Fm-3m CaSe(100) on R-3m KTbS2(10-14)
functional: r2SCAN+rVV10 with HSE06 band edges
remark: 4f levels left out
valence band offset ΔE_v (positive if lower in the substrate): 0.656 eV
conduction band offset ΔE_c (positive if lower in the substrate): 0.362 eV

Fm-3m K2SiF6(111) on P63/mmc MoSe2(0001)
functional: r2SCAN+rVV10 with HSE06 band edges
valence band offset ΔE_v (positive if lower in the substrate): -4.62 eV
conduction band offset ΔE_c (positive if lower in the substrate): 4.19 eV

film of α-Cr2O3 (0001) on cubic Si (111)
functional: r2SCAN+rVV10 with HSE06 band edges
valence band offset ΔE_v (positive if lower in the substrate): -2.59 eV
conduction band offset ΔE_c (positive if lower in the substrate): 0.836 eV

P63mc CdSe(0001)A on P63/mmc MoSe2(0001)
functional: r2SCAN+rVV10 with HSE06 band edges
valence band offset ΔE_v (positive if lower in the substrate): -0.141 eV
conduction band offset ΔE_c (positive if lower in the substrate): -0.0848 eV

Pmn21 AgCu2PS4(010) on Pnma CuSbS2(001)
functional: r2SCAN+rVV10 with HSE06 band edges
valence band offset ΔE_v (positive if lower in the substrate): -0.0776 eV
conduction band offset ΔE_c (positive if lower in the substrate): 0.777 eV

P-43n Ag3PO4(100) on Pm-3m SrTiO3(100)
functional: r2SCAN+rVV10 with HSE06 band edges
valence band offset ΔE_v (positive if lower in the substrate): 0.803 eV
conduction band offset ΔE_c (positive if lower in the substrate): -0.764 eV

film of cubic BaTe (100) on orthorhombic BaTiO3 (100)
functional: r2SCAN+rVV10 with HSE06 band edges
valence band offset ΔE_v (positive if lower in the substrate): 2.65 eV
conduction band offset ΔE_c (positive if lower in the substrate): 1.18 eV

P-6m2 GaSe(0001) on P-3m1 BaMg2Bi2(0001)
functional: r2SCAN+rVV10 with HSE06 band edges
valence band offset ΔE_v (positive if lower in the substrate): -1.96 eV
conduction band offset ΔE_c (positive if lower in the substrate): -0.753 eV